Computed values

We ran DFT-r2SCAN on Ta<sub>10</sub>VMo in C2/m and found that its mean distance from the Mo site to its 8 nearest neighbours is 2.785 Å.